Computed values

ThCu₂Ge₂ (thorium copper germanide) (space group I4/mmm) by r²SCAN -> absorption cross section per particle volume (C_abs/V) for a small sphere immersed in water, 400 to 700 nm 12 μm²/μm³, absorption cross section per particle volume (C_abs/V) for a small sphere immersed in water, 700 to 1350 nm 5.1 μm²/μm³
Sc3Hf4NbN8 (space group R-3m) by r²SCAN -> absorption cross section per particle volume (C_abs/V) for a small sphere immersed in water, 400 to 700 nm 50 μm²/μm³, absorption cross section per particle volume (C_abs/V) for a small sphere immersed in water, 700 to 1350 nm 2.4 μm²/μm³
ordered RhGe₀.₇₅Si₀.₂₅ (space group Pm) by r²SCAN -> absorption cross section per particle volume (C_abs/V) for a small sphere immersed in water, 400 to 700 nm 10 μm²/μm³, absorption cross section per particle volume (C_abs/V) for a small sphere immersed in water, 700 to 1350 nm 4.8 μm²/μm³
Y-Mg-Rh-Cu compound Y₃Mg₃Rh₂Cu (space group P6̄2m) by r²SCAN -> absorption cross section per particle volume (C_abs/V) for a small sphere immersed in water, 400 to 700 nm 18 μm²/μm³, absorption cross section per particle volume (C_abs/V) for a small sphere immersed in water, 700 to 1350 nm 4.9 μm²/μm³
TaZnGaAl (space group I-4m2) by r²SCAN -> absorption cross section per particle volume (C_abs/V) for a small sphere immersed in water, 400 to 700 nm 8.3 μm²/μm³, absorption cross section per particle volume (C_abs/V) for a small sphere immersed in water, 700 to 1350 nm 6.9 μm²/μm³
Ca₄HfNb₃N₈ (calcium hafnium niobium nitride) (space group R3̄m) by r²SCAN -> absorption cross section per particle volume (C_abs/V) for a small sphere immersed in water, 400 to 700 nm 9.1 μm²/μm³, absorption cross section per particle volume (C_abs/V) for a small sphere immersed in water, 700 to 1350 nm 22 μm²/μm³
Fe-Pt compound FePt₄ (space group R3̄m) by r²SCAN -> absorption cross section per particle volume (C_abs/V) for a small sphere immersed in water, 400 to 700 nm 12 μm²/μm³, absorption cross section per particle volume (C_abs/V) for a small sphere immersed in water, 700 to 1350 nm 2.6 μm²/μm³
Ca-Pd-Zn compound CaPd₂Zn₂ (space group I4/mmm) by r²SCAN -> absorption cross section per particle volume (C_abs/V) for a small sphere immersed in water, 400 to 700 nm 27 μm²/μm³, absorption cross section per particle volume (C_abs/V) for a small sphere immersed in water, 700 to 1350 nm 3.4 μm²/μm³